First-principles data

## KMn₃ (space group P6₃/mmc), u: 5.9, double counting: fixed, bands: r2scan, kelvin: 600
r²SCAN+DMFT at 600 K with U = 5.9 eV and a fixed double counting, paramagnetic, with an assumed rate for phonons results
DMFT resistivity in the paramagnetic state at 600 K: 280 uOhm cm
paramagnetic DMFT Seebeck coefficient at 600 K: 1 μV K⁻¹

## TaMnCo₂ (space group Fm3̄m), j: 0.5, double counting: fixed, bands: r2scan, kelvin: 600
r²SCAN+DMFT at 600 K with J = 0.5 eV and a fixed double counting, paramagnetic, with an assumed rate for phonons results
DMFT resistivity in the paramagnetic state at 600 K: 101 uOhm cm
paramagnetic DMFT Seebeck coefficient at 600 K: -25 μV K⁻¹

## FeZn₃ (space group Pm3̄m), j: 0.65, double counting: fixed, bands: r2scan, kelvin: 600
r²SCAN+DMFT at 600 K with J = 0.65 eV and a fixed double counting, paramagnetic, with an assumed rate for phonons results
remark: with mostly assumed scattering
DMFT resistivity in the paramagnetic state at 600 K: 79 uOhm cm

## Mn₅Fe₂H₁₃ (space group R3), u: 5.0, double counting: fixed, bands: r2scan, kelvin: 600
r²SCAN+DMFT at 600 K with U = 5 eV and a fixed double counting, paramagnetic, with an assumed rate for phonons results
DMFT resistivity in the paramagnetic state at 600 K: 802 uOhm cm
paramagnetic DMFT Seebeck coefficient at 600 K: -103 μV K⁻¹

## SrLaRhRuO₆ (space group Pm), double counting: following, bands: r2scan, kelvin: 600
r²SCAN+DMFT at 600 K, paramagnetic, with an assumed rate for phonons results
DMFT resistivity in the paramagnetic state at 600 K: 6992 uOhm cm
paramagnetic DMFT Seebeck coefficient at 600 K: 19 μV K⁻¹

## FeCu (space group P4/mmm), double counting: fixed, bands: r2scan, kelvin: 600
r²SCAN+DMFT at 600 K with a fixed double counting, paramagnetic, with an assumed rate for phonons results
DMFT resistivity in the paramagnetic state at 600 K: 101 uOhm cm
paramagnetic DMFT Seebeck coefficient at 600 K: 0.0 μV K⁻¹

## NiPtO₂ (space group R3̄m), u: 6.0, double counting: following, bands: r2scan, kelvin: 600
r²SCAN+DMFT at 600 K with U = 6 eV, paramagnetic, with an assumed rate for phonons results
remark: with mostly assumed scattering
DMFT resistivity in the paramagnetic state at 600 K: 24 uOhm cm
paramagnetic DMFT Seebeck coefficient at 600 K: 1 μV K⁻¹

## Mn2TiGe (space group Fm-3m), j: 0.9, double counting: fixed, bands: r2scan, kelvin: 600
r²SCAN+DMFT at 600 K with J = 0.9 eV and a fixed double counting, paramagnetic, with an assumed rate for phonons results
DMFT resistivity in the paramagnetic state at 600 K: 187 uOhm cm